Computed values

With r²SCAN+rVV10, we obtain for TiW2Te2Se4 (P3m1) a density of 7.84 g/cm³.
Calculations on Sc2ZrGa6 (P6/mmm) with r2SCAN yield an electrons per atom (filled shells, Sc 3d) of 2.0, a band centre from the Fermi level (filled shells, Sc 3d) of -2.03 eV, an electrons per atom (filled shells, Zr 4d) of 3.2, a band centre from the Fermi level (filled shells, Zr 4d) of -2.37 eV, an electrons per atom (filled shells, Ga 4s) of 1.0 and a band centre from the Fermi level (filled shells, Ga 4s) of -7.79 eV.